| crystal | symmetry | case | theory | remark | result |
|---|---|---|---|---|---|
| VWRh6 | P4/mmm | - | r2SCAN | - | ρ_ab (phonon-limited, 300 K) 11.30 micro-ohm cm; phonon-limited resistivity along the c axis at 300 K 11.32 micro-ohm cm; electron-phonon interaction constant lambda 0.313; electronic mean free path ℓ at 300 K 9.356 nm |
| Ca3BAsO3 | P63/mmc | - | SCAN+rVV10 | - | reciprocal of the direction-averaged inverse hole effective mass 0.816 m_e |
| HfTi2Pt9 | P-3m1 | - | r2SCAN-L | - | DOS within ~0.4 eV of E_F 0.615 states/eV per atom |
| Pb2BiSbSe5 | Cm | - | PET-MAD-S 1.6 (machine-learned potential) | without LO-TO splitting | highest-frequency Γ mode without LO–TO splitting 184 cm^-1 |
| WC-type ZrSe | - | - | PET-OMAD-S (machine-learned potential) | - | C44 117.3 GPa; Poisson's ratio ν_H in the Hill approximation 0.234; aggregate compressional wave velocity V_P 5.556 km/s; transverse sound velocity v_t of the polycrystalline aggregate 3.275 km/s; θ_D^el 401.8 K |
| LiCo2IO6 | R3 | - | RPA@r2SCAN | - | E_form -0.92 eV/atom |
| Mg3BN3 | P4/mmm | +2% [001] uniaxial strain, lateral dimensions fixed | PET-OMAD-S (machine-learned potential) | - | frequency of the lowest Γ-point optical mode (negative values denote imaginary frequencies) 164.9 cm^-1 |
| MgZn4S4Se | R3m | - | r2SCAN | - | volume per atom 20.8 Å3/atom |
| KAgF6 | R-3m | at 6 GPa | PBEsol | without LO-TO splitting | highest-frequency Γ mode without LO–TO splitting 641 cm^-1 |
| CaBiO3 | R3 | - | r2SCAN | - | unit cell dimension a 5.881 angstrom; lattice parameter c 14.83 angstrom; ρ 6.662 g/cc; mean nearest-neighbor separation 2.179 angstrom; mean Ca–neighbor distance (6 nearest neighbors) 2.372 angstrom |
| Fr2BaCl4 | I4/mmm | - | PET-MAD-S 1.6 (machine-learned potential) | - | E_form -2.44 eV/atom |
| chalcopyrite AgFeSe2 | - | - | HSE06 | - | calculated lowest direct band-gap energy E_dir 1.821 eV; maximum spin magnetic moment on a single atom 3.796 Bohr magnetons |
| K2V2Br5Cl | Amm2 | - | PBEsol | not the ground state | frequency of the lowest Γ-point optical mode (negative values denote imaginary frequencies) -30.58 cm^-1 |
| Be2PN3 | Cmc21 | - | rMS-RPBEl | - | calculated band-gap energy 5.24 eV |
| La2MoWN6 | Pm | - | LDA | - | volume per atom 12.5 Å3/atom |
| Mg2V2O7 | C2/m | ε_biax = -1.5% in the (100) plane | PBEsol | without LO-TO splitting | highest-frequency Γ mode without LO–TO splitting 925 cm^-1 |